Computed values

DD-PBE0 on HSE06 geometries predicts that a scandium–yttrium defect pair (ScHf–YHf) in monoclinic HfO$_{2}$ (space group P2$_{1}$/c, No. 14) (charge -1, spin 1/2, about C1 symmetry, nucleus: Sc with 7 O at 2.06 to 2.26 Å, part of the defect, 2.15 Å from the atom with the most spin) (remark: transition-metal guests' couplings missed their lab check; this charge is never the stable one) has an isotropic component of the ⁴⁵Sc hyperfine interaction of -12.5 MHz and an anisotropic hyperfine constant b of ⁴⁵Sc (A∥ = a + 2b) of 0.42 MHz.